Simulation summary

With r2SCAN+rVV10, we obtain for an unsupported 12-cation-layer HfO₂ (110) slab cleaved from the monoclinic P21/c phase (bare surfaces) (remark: not checked against measurements) a vertical distance from cation layer 1 to cation layer 2, counted from the surface and averaged over the upper and lower faces of 1.260 Å, a vertical distance from cation layer 2 to cation layer 3, counted from the surface and averaged over the upper and lower faces of 2.249 Å, a vertical distance from cation layer 3 to cation layer 4, counted from the surface and averaged over the upper and lower faces of 1.441 Å, a vertical distance from cation layer 4 to cation layer 5, counted from the surface and averaged over the upper and lower faces of 2.134 Å, a vertical distance from cation layer 5 to cation layer 6, counted from the surface and averaged over the upper and lower faces of 1.489 Å and a vertical distance from cation layer 6 to cation layer 7, counted from the surface and averaged over the upper and lower faces of 2.115 Å. Calculations on a freestanding (112̄0)-oriented α-Al₂O₃ (corundum structure, R3̄c) film 6 cation layers thick (HF adsorbed on both surfaces at 4 per 36 Å² each, indexed to lattice parameters 4.8, 4.8 and 13.0 Å) with r2SCAN+rVV10 (remark: not checked against measurements) yield a vertical distance from cation layer 1 to cation layer 2, counted from the surface and averaged over the upper and lower faces of 2.384 Å, a vertical distance from cation layer 2 to cation layer 3, counted from the surface and averaged over the upper and lower faces of 2.373 Å and a vertical distance from cation layer 3 to cation layer 4, counted from the surface and averaged over the upper and lower faces of 2.375 Å. With r2SCAN+rVV10, we obtain for an unsupported 8-cation-layer (011) slab cleaved from ferroelectric o-Hf₀.₅Zr₀.₅O₂ (Pca21) (c as the polar axis, Hf and Zr alternating plane by plane, 37 Å² slab cell carrying 1 added F⁻ on its positive face and the same number of added H⁺ on its negative face) (remark: not checked against measurements) an out-of-plane distance between metal-ion layers 1 and 2, numbered from the positively poled face of 1.394 Å, an out-of-plane distance between metal-ion layers 2 and 3, numbered from the positively poled face of 1.975 Å, an out-of-plane distance between metal-ion layers 3 and 4, numbered from the positively poled face of 1.722 Å, an out-of-plane distance between metal-ion layers 4 and 5, numbered from the positively poled face of 1.839 Å, an out-of-plane distance between metal-ion layers 5 and 6, numbered from the positively poled face of 1.735 Å and an out-of-plane distance between metal-ion layers 6 and 7, numbered from the positively poled face of 1.876 Å. With r2SCAN+rVV10, we obtain for a freestanding MgO thin film with (100) surfaces and 8 cation layers derived from the Fm-3m rocksalt structure (2×2 cell, with 1 × (O replaced by 2 Cl) on each face per 35 Å² cell) (remark: not checked against measurements) a vertical distance from cation layer 1 to cation layer 2, counted from the surface and averaged over the upper and lower faces of 2.295 Å, a vertical distance from cation layer 2 to cation layer 3, counted from the surface and averaged over the upper and lower faces of 2.090 Å, a vertical distance from cation layer 3 to cation layer 4, counted from the surface and averaged over the upper and lower faces of 2.099 Å and a vertical distance from cation layer 4 to cation layer 5, counted from the surface and averaged over the upper and lower faces of 2.094 Å. Calculations on a free-standing (110) film of 6 cation layers cut from tetragonal (P42/nmc) ZrO2 (indexed on a 3.6 × 3.6 × 5.2 Å cell, with 1 × (3 O replaced by 2 N) on each face per 26 Å² cell) with r2SCAN+rVV10 (remark: not checked against measurements; it may have no barrier to the lower form; only metastable) yield a vertical distance from cation layer 1 to cation layer 2, counted from the face where the vacuum level is higher of 2.474 Å, a vertical distance from cation layer 2 to cation layer 3, counted from the face where the vacuum level is higher of 2.557 Å, a vertical distance from cation layer 3 to cation layer 4, counted from the face where the vacuum level is higher of 2.540 Å, a vertical distance from cation layer 4 to cation layer 5, counted from the face where the vacuum level is higher of 2.553 Å and a vertical distance from cation layer 5 to cation layer 6, counted from the face where the vacuum level is higher of 2.313 Å. With r2SCAN+rVV10, we obtain for a freestanding 6-cation-layer (2̄01) slab cleaved from bulk C2/m β-Ga₂O₃ (indices based on a 12.2 × 3.0 × 5.8 Å unit cell, -2% in-plane biaxial strain, no adsorbates) (remark: not checked against measurements) a vertical distance from cation layer 1 to cation layer 2, counted from the surface and averaged over the upper and lower faces of 1.373 Å, a vertical distance from cation layer 2 to cation layer 3, counted from the surface and averaged over the upper and lower faces of 3.038 Å and a vertical distance from cation layer 3 to cation layer 4, counted from the surface and averaged over the upper and lower faces of 1.893 Å. Calculations on an isolated TiO₂(100) slab of 3 cation layers cleaved from bulk anatase (I41/amd) (bare surfaces) with r2SCAN+rVV10 (remark: not checked against measurements; it may have no barrier to the lower form; only metastable) yield a vertical distance from cation layer 1 to cation layer 2, counted from the surface and averaged over the upper and lower faces of 1.813 Å. Calculations on a free-standing (0001) film of 8 cation layers cut from layered hexagonal (P63/mmc) AlN (indexed on a 3.3 × 3.3 × 4.1 Å cell, bare) with r2SCAN+rVV10 (remark: not checked against measurements) yield a vertical distance from cation layer 1 to cation layer 2, counted from the surface and averaged over the upper and lower faces of 2.003 Å, a vertical distance from cation layer 2 to cation layer 3, counted from the surface and averaged over the upper and lower faces of 2.074 Å, a vertical distance from cation layer 3 to cation layer 4, counted from the surface and averaged over the upper and lower faces of 2.061 Å and a vertical distance from cation layer 4 to cation layer 5, counted from the surface and averaged over the upper and lower faces of 2.064 Å.